Simulation summary

Q: What does r2SCAN give for the (100) surface of Hf3NbCN2 (I4mm) (6.7 Å film)?
A: The DOS within ~0.2 eV of EF is 0.417 states/eV per atom.

Q: What does HSE06 give for Ga2 Mo2 Ti1 (101) (P4/mbm) (9.1 Å film) (remark: doubtful: the cells may differ in a second way, such as a distortion that only some of them made, so their differences needn't come from the stated change)?
A: The DOS within ~0.2 eV of EF is 0.361 states/eV per atom.

Q: What does HISS give for Sc4Te4Se (C2/m)?
A: The DOS within ~0.2 eV of EF is 0.339 states/eV per atom.

Task: estimate the r2SCAN result for the (010) surface of Ti3S (Cmcm) (9.2 Å film).
Answer: DOS within ~0.2 eV of EF 0.971 states/eV per atom